With DFT-PBEsol, we obtain for tungsten-site tantalum (site 2 of 2) in Mo1 Si4 W1 (P2, no. 3) (1-in-6 replacement) a lattice constant a of 4.599 Å, a lattice constant b of 6.563 Å, a lattice constant c of 7.967 Å, a mean distance from the doped site to its 10 nearest neighbours of 2.631 Å and a change in volume per atom of 0.573 %. Calculations on Ca1 Hg2 Sn2 Sr3 (P-4m2, no. 115) with BLYP yield a transverse speed of sound in a polycrystal of 1.971 km/s and an elastic Debye temperature of 201.0 K. With DFT-PBEsol, we obtain for In3AlP4 (Cm) a hole mass (harmonic mean over directions) of 0.183 m_e. Calculations on oxygen-site nitrogen (3-fold site) in strontium stannate (Imma, no. 74) (1-in-24 replacement) with DFT-PBE yield a net spin moment of the cell of 1 μB and a largest spin moment on one atom of 0.633 μB. Calculations on Ge1 Hf2 (I4/mcm, no. 140) with DFT-PBEsol yield a density of states within about 0.2 eV of the Fermi level of 0.392 states/eV per atom. Calculations on Ba3 In2 O6 (I4/mmm, no. 139) with DFT-PBEsol yield a calculated smallest direct gap of 1.468 eV. With DFT-PBE, we obtain for GeO2 (R32) an energy of formation of -1.5 eV/atom. In experiments on GeO2 (phase not stated), the formation enthalpy is -138.7 kcal/mol (crystalline). Calculations on Hf2ZrS6 (C2/m) with PBE+D3(BJ) yield an energy of formation of -1.7 eV/atom. With DFT-PBEsol, we obtain for the (100) surface of AgCu2AuSn2 (I4mm) (8.2 Å film) (remark: doubtful) a density of states within about 0.2 eV of the Fermi level of 0.417 states/eV per atom. With DFT-PBEsol, we obtain for iron-site magnesium in Al1 Fe1 La2 O6 (R-3, no. 148) (1-in-4 replacement) a net spin moment of the cell of 4 μB and a largest spin moment on one atom of 1.149 μB. Calculations on a L10 PdAu(110) slab (P4/mmm, no. 123) (6.0 Å slab) with DFT-r2SCAN yield a work function of 5.3 eV. With rVV10, we obtain for a neutral missing tellurium atom (site 4 of 5) in Au1 Ga1 Sb2 Te5 (P3m1, no. 156) (36-atom host supercell) a mean outward shift of the defect site's first shell of neighbours of -0.067 Å and a largest shift of a host atom of 0.286 Å. With DFT-PBEsol, we obtain for an orthorhombic ruthenium diboride(100) slab (10.0 Å slab) a surface energy of 2.9 J/m2. Calculations on a Mo1 Si1(001) slab (P213, no. 198) (4.8 Å slab) with DFT (LDA) yield a density of states within about 0.2 eV of the Fermi level of 0.683 states/eV per atom. Calculations on Ba1 S3 Se1 (P21/m, no. 11) with DFT-PBEsol (remark: without LO-TO splitting) yield a top optical phonon of 381 cm-1. With AM05, we obtain for a (100) thin film of tungsten phosphide (about 9 Å thick, with antimony in place of the outermost phosphorus) a work function of 4.7 eV.